Calculated properties

| compound | case | theory | remark | result |
|---|---|---|---|---|
| fluorinated monoclinic HfO2(-111) with 18.3 F per nm², after 4.6 exchanges per nm² of O for 2 F | one impact of a neutral 25 eV Ar atom, along the surface normal, aiming point 0.1 Å from the uppermost Hf atom, trajectory missing F 1.2 Å above the top by 1.35 Å and F 1.0 Å above the top by 1.67 Å, 0 K slab, depth d > 0 below the host's highest atom, d < 0 above it | r2SCAN molecular dynamics | the total energy wasn't well conserved; one trajectory, not a mean | gain in potential energy (at 1.2 fs) -0.03 eV; gain in potential energy (at 7.1 fs) 0.03 eV; gain in potential energy (at 13 fs) 0.69 eV; gain in potential energy (at 19 fs) 3.86 eV; gain in potential energy (at 26.8 fs) 10.71 eV; gain in potential energy (at 31.4 fs) 15.35 eV |
| adsorbate-free Si0.5Ge0.5(100) with p(2×2) dimer buckling | one impact of a neutral 50 eV Ar atom, 0° off-normal, 0 K slab, initial line of flight 0.68 Å from Ge (z = 4.4 Å) and 1.25 Å from Si (z = 5.8 Å), depth z positive into the slab from the outermost host atom | r2SCAN molecular dynamics | one trajectory, not a mean | gain in potential energy (at 0.8 fs) -0.04 eV; gain in potential energy (at 5 fs) 0.01 eV; gain in potential energy (at 9.2 fs) 0.29 eV; gain in potential energy (at 13.4 fs) 1.14 eV; gain in potential energy (at 17.7 fs) 2.83 eV; gain in potential energy (at 22 fs) 4.68 eV |
| CH3-passivated Si(111) surface with every top Si atom bonded to one CH3 | one impact of a neutral 50 eV Ar atom, polar angle 0°, incoming line 1.03 Å from H (2.3 Å above top) and 1.30 Å from H (2.3 Å above top), 0 K substrate, depths below the host's highest atom, negative above it | r2SCAN molecular dynamics | one trajectory, not a mean | gain in potential energy (at 0.8 fs) -0.02 eV; gain in potential energy (at 5 fs) 0.18 eV; gain in potential energy (at 9.2 fs) 1.51 eV; gain in potential energy (at 13.5 fs) 5.03 eV; gain in potential energy (at 18 fs) 7.99 eV; gain in potential energy (at 22.7 fs) 7.41 eV |